{"compound": "Cd3Hg4STe6", "space_group": "#8", "method": "r2SCAN+SOC", "calculated energy separation between the highest filled and lowest empty states [eV]": 0.000}
{"compound": "Li5NBr2", "space_group": "Immm", "system": "neutral Br interstitial, 40-atom cell", "method": "HSE", "calculated energy separation between the highest filled and lowest empty states [eV]": 1.609, "net magnetic moment of the simulation cell (spin only) [μ_B]": 1, "largest on-site spin moment [μ_B]": 0.686}